| formula | symmetry | functional | density [g/cm³] | energy above competing phases [meV/atom] | cohesive energy [eV/atom] |
|---|---|---|---|---|---|
| GdH6LiRb2 | Fm-3m | r²SCAN | 3.34 | 142 | 2.43 |
| CsO6TeV | Ima2 | r²SCAN | 5.28 | -31 | 4.63 |
| ordered MgSn0.6Si0.4P2 | I-4 | r2SCAN+rVV10 | 3.03 | 6 | 3.67 |
| InAl3O6 | Pna21 | r²SCAN | 4.81 | 44 | 5.92 |